Simulation summary

We ran r2SCAN ΔSCF on an In atom (neighbours O at 2.05, 2.06, 2.13, 2.14 and 2.20 Å; nearest metal In at 3.20 Å; 2.44 Å from the defect) at interstitial H (charge +1; as a hydroxyl; nearest metals Ga at 2.3 Å, In at 2.4 Å, Ga at 2.5 Å, Ga at 2.8 Å and In at 3.0 Å) in amorphous In-Ga-Zn oxide (In:Ga:Zn = 2:1:1) (remark: not checked against measurements; a learned potential made the glass; without the cell's charged background, about 0.2 eV higher per unit of positive charge) and found that its In 3d chemical shift in binding energy, referenced to the average of all In sites in the defect-free film is -0.06 eV.
When P on the O site (P(O)) in hexagonal GeO2 is calculated with DD-RSH-CAM, the shortest P–Ge bond length, q = 0 is 2.22 Å, the displacement of P from the lattice site in charge state 0 is 0.75 Å, the shortest P–Ge bond length, q = -1 is 2.17 Å and the displacement of P from the lattice site in charge state -1 is 0.80 Å.
When acetylacetone (enol) adsorbed on hydroxylated monoclinic HfO2(-111), with 2.3 terminal OH and 2.3 bridging OH per nm² (coverage 0.76 per nm², reacted: split into C5H7O2 (on Hf) and H (on O), 1 O-H bond opened) is calculated with rev-vdW-DF2//r2SCAN+rVV10 (remark: not checked against measurements; other products may be lower), the reactive adsorption energy E_ads vs. gas-phase adsorbate (more negative = stronger binding) is -1.68 eV.
We ran CCSD(T)//PBE0-D3(BJ) on the gas-phase reaction cyclo[CH(CH2CH3)CH2CH2CH2CH2] → cyclo[CH(CH2)CH2CH2CH2CH2] + CH3 (remark: not checked against measurements) and found that its molar enthalpy of reaction at 298 K is 369.9 kJ/mol.
When the reaction Mo(PhEt)2 → C16H19Mo* + H* (by C-H scission; Mo(PhEt)2 = bis(ethylbenzene)molybdenum) at a full inhibitor layer of butanal (bound by butanal → C4H7O* + ½ H2; 5.9 per nm²), less one molecule per cell, on clean Mo(110) surface (1.54 nm² cell) is calculated with r2SCAN+rVV10 (remark: not checked against measurements), the TS energy relative to separated reactants is 1.26 eV, the activation energy Ea referenced to the adsorbed state is 1.95 eV, the change in transition-state energy due to the inhibitor (inhibited − uninhibited, most favorable site on each) is 4.79 eV and the reaction energy from the separated reactants to the adsorbed products is 0.23 eV.
We ran r2SCAN molecular dynamics on one impact of a neutral 14.3 eV Xe atom on clean Pt(111) surface (incident at 45° from the normal, on a line that passes 1.31 Å from Pt at the top and 1.61 Å from Pt at the top, slab at 0 K, depths below the host's highest atom, negative above it) (remark: one trajectory, not a mean) and found that its Ek(slab) after 324.6 fs is 2.47 eV.
We ran ωB97M-V/C-PCM//B3LYP-D4 on the wet-etch reaction in which aqueous HF2⁻ breaks the Si-Si bond of silicon modeled as a Si(OH)3-SiH3 cluster (4 further explicit waters, etchant at 1 mol/L, associative path) (remark: this method missed its lab check) and found that its G(reactant complex) − G(separated reactants) at 25 °C is 1.8 kJ/mol, its G_rel of the 1st TS (forming Si–F bond, 25 °C, zero at separated reactants) is 45.2 kJ/mol, its ΔG(INT) vs. separated reactants (adduct, 25 °C) is 20.1 kJ/mol, its second transition-state free energy at 25 °C for silicon–silicon bond cleavage with 3 hydrogen transfers, referenced to infinitely separated reactants is 43.5 kJ/mol and its Gibbs free energy of the product complex relative to the separated reactants at 25 °C is -118.7 kJ/mol.
We ran PBE0-D3(BJ) on the gas-phase reaction GaMe2(NMe2) → GaMe(NMe2) + Me (remark: not checked against measurements) and found that its bond dissociation enthalpy (BDE) at 298 K is 312.2 kJ/mol and its reaction entropy change at 298 K, 1 bar is 160 J/(mol K).
When wurtzite AlN with 16.7% Mg and 16.7% Si on the cation sublattice ((0001) film at +3% biaxial strain, one quasi-random Al32Mg8Si8N48 cell) is calculated with DFT (PBEsol) (remark: not checked against measurements), the c-axis longitudinal acoustic velocity with piezoelectric stiffening is 9.68 km s⁻¹.
When the gas-phase dissociative electron attachment e⁻ + Rh(MeCp)(C2H4) → Rh(MeCp)⁻ + C2H4 is calculated with r2SCAN-D4//ωB97X-D3(BJ) (remark: not checked against measurements), the thermochemical threshold at 0 K is 1.39 eV.
When cleavage through a sheet of Pd on Cu sites in the (111) plane of Cu (Fm-3m) (4.52 Pd per nm² or 1 per 4 primitive cells of the plane, neutral cell, cut between atomic planes 2.06 Å apart) is calculated with RPBE on rescaled r2SCAN geometries (remark: the same calculation in r2SCAN missed its lab check), the change in relaxed cleavage energy per palladium atom (energy of segregation from the crystal to the cleaved surface, negative means embrittlement) is -0.08 eV and the relative shift of the relaxed separation work from the pure-crystal value is -2.5 %.
When the reaction Rh(acac)(cod)(g) + 1/18 (CH3)3CNH2(g) → Rh(s) + 25/18 CH3CCH(g) + CH2CO(g) + 3 C2H4(g) + 1/18 HCN(g) + CO(g) (acac: acetylacetonate, cod: 1,5-cyclooctadiene) is calculated with ωB97M-V with measured sublimation enthalpies (remark: this method missed its lab check), the ΔHr at 298 K is 5.37 eV.
When Au on the Ga site (Au(Ga)) in GaN (charge -2, atom: N with 3 Ga at 1.87 Å and 1 Au at 2.31 Å, 2.3 Å from the defect) is calculated with PBEsol ΔSCF on r2SCAN geometries (remark: such values missed their lab check), the ΔEB(N 1s) relative to the perfect crystal is -1.63 eV.
When the gas-phase dissociative ionization e⁻ + TiCpBr → TiBr + Cp⁺ + 2 e⁻ is calculated with PBE0-D3(BJ)//ωB97X-D3(BJ) (remark: not checked against measurements), the thermochemical threshold at 0 K is 12.79 eV.
When a C atom (bonded to 3 H and Ga) of intact adsorbed GaMe on hydroxyl-terminated α-Al2O3(0001) at a bridging OH coverage of 15.3 nm⁻² (coverage 0.73 per nm²) is calculated with r2SCAN ΔSCF on r2SCAN+rVV10 geometries (remark: not checked against measurements), the core-level C 1s binding-energy shift (relative to C bonded to 3 H and Ga in gaseous GaMe) is -1.54 eV, the initial-state part of the C 1s shift (relative to C bonded to 3 H and Ga in gaseous GaMe) is -0.45 eV and the final-state (screening) part of the C 1s shift (relative to C bonded to 3 H and Ga in gaseous GaMe) is -1.09 eV.
When an isolated pair of neutral Sb and Re atoms (lowest electronic state found, head-on collision, by centre-of-mass energy) is calculated with scalar-relativistic ωB97M-V (remark: not checked against measurements; lacks spin-orbit coupling, which matters here), the minimum approach distance at an energy of 1 eV is 2.032 Å, the minimum approach distance at an energy of 3 eV is 1.935 Å, the minimum approach distance at an energy of 10 eV is 1.764 Å, the minimum approach distance at an energy of 30 eV is 1.547 Å and the minimum approach distance at an energy of 100 eV is 1.256 Å.